Crystal	Symmetry	Case	Method	Calculated band gap [eV]
HgLiNaGe	P2$_1$/m	-	r2SCAN+rVV10	0.00
InGeO	P2/m	-	r2SCAN	0.17
Bi4Ir3O12	P21/c	no spin	r2SCAN+rVV10	0.00
MnCoGa	I-4m2	-	r2SCAN	0.00
BaCu8Te6S	Pm-3	-	r2SCAN	0.00
V$_2$SiSe$_5$	P$\bar{1}$	-	r2SCAN+rVV10	0.09
Cs2MgAu4	Pnma	-	HSE06	0.00
WZnN$_2$	R3m	-	r2SCAN	0.17
Bi$_3$Ni$_3$Ti$_2$	Fdd2	-	r2SCAN+rVV10	0.00
IrBiYO$_5$	P$\bar{4}$m2	-	r2SCAN+rVV10	0.00
BeMgH$_4$	Cmcm	-	r2SCAN	3.57
TiPdO$_3$	Cmmm	-	HSE06	0.79